Calculated properties

ZnCoRhTa (#119)
functional: DFT-PBEsol
density of states within about 0.2 eV of the Fermi level: 0.367 states/eV per atom
mean Fermi velocity: 5.240 10⁵ m/s
shear modulus (Hill average): 87.36 GPa
Young's modulus (Hill average): 233.1 GPa
elastic constant C11: 294.9 GPa
elastic constant C12: 189.5 GPa

ScPdAu4, (010) film, about 9 Å thick (on the ordered crystal's own axes), with Zn for the outermost Au
functional: DFT-r2SCAN
density of states within about 0.2 eV of the Fermi level: 0.488 states/eV per atom

Ni3GeSe4 (I-42m), (100) surface, 13.4 Å film
functional: DFT-PBEsol
density of states within about 0.2 eV of the Fermi level: 0.691 states/eV per atom

LaRhIn (P-62m)
functional: r²SCAN+D3(BJ)
density of states within about 0.2 eV of the Fermi level: 0.705 states/eV per atom

Hf5CN4 (C2/m)
functional: r²SCAN+SOC
density of states within about 0.2 eV of the Fermi level: 0.258 states/eV per atom

Al5Fe6Mn (010) (#65), t_film = 6.0 Å
functional: DFT-PBEsol
density of states within about 0.2 eV of the Fermi level: 1.182 states/eV per atom
spin polarisation near the Fermi level: -45.72 %
largest spin moment on one atom: 1.849 μB

PdSrP (001) (#198), t_film = 9.5 Å
functional: DFT-r2SCAN
density of states within about 0.2 eV of the Fermi level: 0.420 states/eV per atom

Al3PdZr2 (10-10) (#194), t_film = 9.2 Å
functional: DFT-r2SCAN
density of states within about 0.2 eV of the Fermi level: 0.899 states/eV per atom

PtLa, (110) thin film, roughly 13 Å in thickness, outermost La sites occupied by Sm
functional: DFT-PBEsol
density of states within about 0.2 eV of the Fermi level: 2.210 states/eV per atom
spin polarisation near the Fermi level: 76.27 %
largest spin moment on one atom: 5.587 μB

L12 Pt3Tm (111), t_film = 4.7 Å
functional: PBEsol+SOC
remark: doubtful
density of states within about 0.2 eV of the Fermi level: 2.968 states/eV per atom

NbZrSb (#139)
functional: DFT-r2SCAN
density of states within about 0.2 eV of the Fermi level: 0.537 states/eV per atom

WNbTa2C2 (#156)
functional: OFR2
density of states within about 0.2 eV of the Fermi level: 0.326 states/eV per atom

Al4NiLaGe2 (10-10) (#166), t_film = 4.7 Å
functional: DFT-PBEsol
density of states within about 0.2 eV of the Fermi level: 0.527 states/eV per atom

Zr3YC2S2 (#156)
functional: N12
density of states within about 0.2 eV of the Fermi level: 0.369 states/eV per atom

Cu2Y3 (#65)
functional: DFT (LDA)
density of states within about 0.2 eV of the Fermi level: 1.051 states/eV per atom

MoTaS4 (#51), two-dimensional (2D) nanosheet, 3L
functional: r²SCAN+D3(BJ)
density of states within about 0.2 eV of the Fermi level: 0.412 states/eV per atom

In3AuSr2 (010) (#8), t_film = 4.9 Å
functional: PBEsol+D3(BJ)
density of states within about 0.2 eV of the Fermi level: 0.801 states/eV per atom

CoFe7 (#69)
functional: DFT-PBEsol
remark: doubtful
density of states within about 0.2 eV of the Fermi level: 1.411 states/eV per atom
spin polarisation near the Fermi level: 0.70 %
shear modulus (Hill average): 162.8 GPa
Young's modulus (Hill average): 394.2 GPa
largest spin moment on one atom: 1.240 μB
Poisson's ratio (Hill average): 0.210

TaHfS3Se (#6), two-dimensional (2D) nanosheet, 3L
functional: optB88-vdW
density of states within about 0.2 eV of the Fermi level: 0.385 states/eV per atom

TaIr (Pmma), (100) surface, 6.9 Å film
functional: DFT-r2SCAN
density of states within about 0.2 eV of the Fermi level: 1.096 states/eV per atom

AlPtLu (001) (#62), t_film = 11.5 Å
functional: DFT-PBEsol
density of states within about 0.2 eV of the Fermi level: 0.635 states/eV per atom

Sn2Au2Sb (#36)
functional: DFT-HSE06
density of states within about 0.2 eV of the Fermi level: 0.355 states/eV per atom

TiVSi4 (C2/m), (001) surface, 14.2 Å film
functional: GAM
density of states within about 0.2 eV of the Fermi level: 0.422 states/eV per atom

CuAg9 (#12)
functional: DFT-HSE06
density of states within about 0.2 eV of the Fermi level: 0.232 states/eV per atom

UNI (#129), two-dimensional (2D) nanosheet, 1-layer
functional: r²SCAN+D3(BJ)
remark: doubtful
density of states within about 0.2 eV of the Fermi level: 0.561 states/eV per atom
spin polarisation near the Fermi level: 100 %

NiAs-type NbS (P63/mmc), (10-10) surface, 11.3 Å film
functional: DFT-HSE06
density of states within about 0.2 eV of the Fermi level: 0.431 states/eV per atom

ZnAgYLa (110) (#216), t_film = 15.5 Å
functional: r²SCAN+SOC
density of states within about 0.2 eV of the Fermi level: 0.840 states/eV per atom

AuCuSn3 (P-1), (100) surface, 7.7 Å film
functional: DFT-HSE06
remark: doubtful
density of states within about 0.2 eV of the Fermi level: 0.294 states/eV per atom

Pd4La2P3 (100) (#119), t_film = 8.3 Å
functional: BLYP
density of states within about 0.2 eV of the Fermi level: 0.540 states/eV per atom

AlZn4Ti5 (110) (#123), t_film = 7.9 Å
functional: HISS
density of states within about 0.2 eV of the Fermi level: 0.316 states/eV per atom
spin polarisation near the Fermi level: -16.72 %
largest spin moment on one atom: 1.608 μB

In3NiLa3Ge2 (10-10) (#189), t_film = 6.5 Å
functional: DFT-r2SCAN
density of states within about 0.2 eV of the Fermi level: 0.475 states/eV per atom

Ga3Pd2Mg2 (001) (#12), t_film = 6.2 Å
functional: DFT-r2SCAN
density of states within about 0.2 eV of the Fermi level: 0.833 states/eV per atom